Computed values

compound & case & functional & remark & Ea relative to separately adsorbed reactants [eV] \\
\hline
reaction Ru(cymene)(chd)* + O* → Ru(cyclo[CH2CHCHCHCHCH])(cymene)* + OH* on Ru(10-15) precovered with 5.9 O per nm² & 1.69 nm² cell, chd: 1,3-cyclohexadiene, cymene: p-cymene & optB88-vdW//rev-vdW-DF2 & the same calculation in rev-vdW-DF2 missed its lab check on clean surfaces' barriers; the layer rearranges into a higher form than its reference, and a lower one may exist; an adsorbate's ring lies on the surface, and has nearly left its metal; an adsorbed state may be short-lived; it may split as it lands; the barrier may be far too high, as the path may not begin at the reactant's lowest pose; the search may have missed a lower arrangement of the layer & 1.59 \\
reaction ScCl3* + Si* → ScCl2* + SiCl* on Sc/Si-terminated ScSi(010) (axes c < a < b) & - & RPBE//rev-vdW-DF2 & close to its periodic image, so may depend on the cell's size & 2.69 \\
reaction MoO2Br2* + SiI3* → MoO2Br* + SiBrI3* on Si-terminated hexagonal MoSi2(10-11) & - & rev-vdW-DF2 & this method missed its lab check; the surface itself rearranges; an adsorbate has partly split; close to its periodic image, so may depend on the cell's size; further bonds break past the saddle & 1.28 \\
elementary step cyclo[CCH(O)CH2CH2CCHCH2CH2]* + O* -> cyclo[CCCH2CH2CCH(O)CH2CH2]* + OH* on the Ir(100) surface & - & r2SCAN+rVV10//rev-vdW-DF2 & the same calculation in rev-vdW-DF2 missed its lab check & 1.04 \\
reaction Rh(acac)(cod)* + O* → Rh(cyclo[CH2CH2CHCHCH2CHCHCH])(acac)* + OH* on Rh(211) & acac: acetylacetonate, cod: 1,5-cyclooctadiene & rev-vdW-DF2 & this method missed its lab check; the barrier may be far too high, as the path may not begin at the reactant's lowest pose & 1.58 \\
H2* + I* → HI* + H* on Ti5Si3 (0001), mixed Si–Ti terminated surface & - & RPBE//rev-vdW-DF2 & the program warned about an electronic state; the barrier may be too low, as DFT didn't follow the whole path & 2.65 \\
surface reaction PtF6* + H* ⟶ PtF5* + HF* on the Pt(111) slab & - & optB88-vdW//rev-vdW-DF2 & the same calculation in rev-vdW-DF2 missed its lab check; the path may rise further; only an estimate, as no saddle converged & 0.45 \\
surface reaction Ni(C2H5)Cl* + H* → NiCl* + C2H6* on the Al-terminated NiAl(100) surface & - & RPBE//rev-vdW-DF2 & - & 0.88 \\
step in which adsorbed Hf(CH3)2 and adsorbed H react to give adsorbed Hf(CH3) and adsorbed CH4 on Hf/N-terminated HfN(100) & - & r2SCAN+rVV10//rev-vdW-DF2 & the same calculation in rev-vdW-DF2 missed its lab check; only an estimate, as no saddle converged & 1.61 \\
reaction Mo(C6H6)2* + O* → Mo(cyclo[CCHCHCHCHCH])(C6H6)* + OH* on Mo(111) & - & rev-vdW-DF2 & this method missed its lab check & 0.87 \\
the reaction TiI4* + Si* → TiI3* + SiI* on Si/Ti-terminated C54-TiSi2(131) (axes a < b < c) & - & optB88-vdW//rev-vdW-DF2 & the same calculation in rev-vdW-DF2 missed its lab check; a lower path, on which other bonds change too, may exist & 1.48 \\
surface reaction H2O* + I* → HI* + OH* on the Si-terminated Mo5Si3(110) surface & - & r2SCAN+rVV10//rev-vdW-DF2 & the same calculation in rev-vdW-DF2 missed its lab check & 1.13 \\
conversion of HfF4* and H* to HfF3* and HF* on the Si-terminated (210) facet of HfSi (unit cell with b < c < a) & - & rev-vdW-DF2 & this method missed its lab check & 2.16 \\
reaction ZrCp2* + H* → Zr(Cp)* + CpH* on Al-terminated D023-ZrAl3(110) & - & RPBE//rev-vdW-DF2 & the path may rise further; only an estimate, as no saddle converged & 0.99 \\